Computed values

With DFT (PBEsol), we obtain for rhombohedral As$_2$Cl$_{12}$Cs$_4$Mg in R$\bar{3}$m, no. 166 ((10$\bar{1}$0)-plane biaxial strain: +1%) (remark: doubtful) a hole effective mass (harmonic mean over directions) of 1.892 m_e.
Calculations on trigonal Mg$_4$S$_9$Ta$_2$ in P$\bar{3}$c1, no. 165 with DFT (PBEsol) yield a hole effective mass (harmonic mean over directions) of 0.547 m_e.
Calculations on rhombohedral GaInO$_3$ in R$\bar{3}$, no. 148 (+1% (0001) biaxial strain, out-of-plane dimension fixed) with r2SCAN meta-GGA yield a hole effective mass (harmonic mean over directions) of 1.920 m_e, an energy relative to the unstrained structure of 3.194 meV/atom and an average of the two in-plane principal stresses (tension taken as positive) of 4.846 GPa.
With r2SCAN meta-GGA, we obtain for Sr3MgNb2O9 in P-3m1 (remark: doubtful) a hole effective mass (harmonic mean over directions) of 1.256 m_e.
Calculations on trigonal GaIn$_3$SSe$_3$ in P3m1, no. 156 ((0001)-plane biaxial strain: -2%) with rVV10 yield a hole effective mass (harmonic mean over directions) of 0.141 m_e, an energy relative to the unstrained structure of 5.751 meV/atom and an average of the two in-plane principal stresses (tension taken as positive) of -1.692 GPa.
With DFT (PBEsol), we obtain for monoclinic Cu$_2$InO$_4$Sc in C2/m, no. 12 (+3% (010) biaxial strain, out-of-plane dimension fixed) (remark: doubtful) a hole effective mass (harmonic mean over directions) of 4.045 m_e.
With DFT (PBEsol), we obtain for rhombohedral BiLi$_2$NbO$_6$ in R$\bar{3}$, no. 148 (-1.5% [0001] uniaxial strain) a hole effective mass (harmonic mean over directions) of 2.014 m_e, an energy relative to the unstrained structure of 1.212 meV/atom and a tension-positive uniaxial stress of -2.117 GPa.
Calculations on tetragonal scandium tantalate in P$\bar{4}$m2, no. 115 (under 7.5 GPa) with DFT (PBEsol) yield a hole effective mass (harmonic mean over directions) of 1.112 m_e.
With DFT (PBEsol), we obtain for rutile TiO2 in P42/mnm a hole effective mass (harmonic mean over directions) of 2.896 m_e. Experiment gives TiO2 (anatase, I41/amd) a hole mass of 0.8 m_e (298 K).
With r2SCAN meta-GGA, we obtain for NaCl-type strontium sulfide (under 6 GPa) a hole effective mass (harmonic mean over directions) of 0.519 m_e and a melting point of 3374 K. Measurements on SrS (cubic, Fm-3m) at ambient pressure find a melting point of 2226 °C.
With SCAN, we obtain for pyrochlore lanthanum zirconate (-0.8% [001] uniaxial strain) a hole effective mass (harmonic mean over directions) of 0.848 m_e.
Calculations on In2O3 in R-3 (+5.4% shear strain between [0001] and [11-20]) with r2SCAN meta-GGA (remark: doubtful) yield a hole effective mass (harmonic mean over directions) of 1.987 m_e.